Q: What does PBE+D3(BJ) give for the neutral V_Mg defect in LiNbO3-type MgSiO3 (40-atom cell)?
A: The calculated largest Eg near the Fermi energy is 5.141 eV and the calculated HOMO-LUMO gap is 0.000 eV.
When undoped MgSiO3 (enstatite, Pbca) is measured, the band gap is 8.8 eV (300 K, normal-incidence specular reflectance).

Task: estimate the r²SCAN+rVV10 result for the neutral V_Te defect (site 4 of 6) in BiSb3Te6 in Cm (30-atom cell).
Answer: calculated HOMO-LUMO gap 0.062 eV

Task: estimate the DFT (r2SCAN) result for the (100) surface of KCu3S2 in C2/m (13.2 Å film).
Answer: ionisation energy 3.39 eV

Task: estimate the DFT-PBE result for the As_P defect (next to 2 Ga and 2 In) in In4GaAlP6 in Pm (1 in 12).
Answer: a-axis length 7.137 Å, b-axis lattice constant 4.115 Å, c-axis lattice parameter 10.08 Å, average bond length at the dopant site (4 nearest neighbors) 2.576 Å and lattice volume change on a per-atom basis 0.968 %

Task: estimate the DFT-PBEsol result for the (11-20) surface of AgCu in R-3m (6.9 Å film).
Answer: E_surf 1.30 J/m2

Q: What does HSE06@PBE give for an ultrathin sheet of In5GaSe6 in Cm (1 layer)?
A: The calculated Eg^dir is 2.364 eV.

Q: What does DFT (r2SCAN) give for the neutral V_Sb defect (site 1 of 2) in In5P2AsSb2 in Cm (30-atom cell)?
A: The mean outward relaxation of the nearest neighbours around the defect is -0.338 Å and the largest atomic shift in the host crystal is 0.608 Å.

Task: estimate the rev-vdW-DF2 result for the Fe_Nb defect in NbSnS2Se2 in P3m1 (1 in 4) (remark: doubtful).
Answer: ΔE_sub 1.93 eV

Q: What does DFT-PBEsol give for ScAu2 in I4/mmm?
A: The N(E) within ~0.4 eV of EF is 0.344 states/eV per atom.

Q: What does PET-OMat-S (machine-learned potential) give for the P_Se defect (site 6 of 6) in SnPt3S2Se6 in P3m1 (1 in 24) (remark: doubtful: it includes the strain energy of another functional's geometry)?
A: The ΔE_sub is 0.55 eV.

Task: estimate the DFT-PBEsol result for the (11-20) surface of NiTeSe in P3m1 (9.2 Å film).
Answer: mean distance to the closest neighbouring atom 2.364 Å, slab thickness between the outermost nuclei 7.566 Å and smallest interatomic separation 2.283 Å

Task: estimate the DFT-PBEsol result for the Br_I defect in a sheet of ZnI2 (1 in 24).
Answer: ΔE_sub -0.36 eV